Simulation summary

DFT (PBEsol) predicts that CaAl2C2 (#164) has a computed smallest direct gap of 1.847 eV. hybrid DFT (HSE06) gives cadmium orthosilicate (#122) a computed smallest direct gap of 3.287 eV.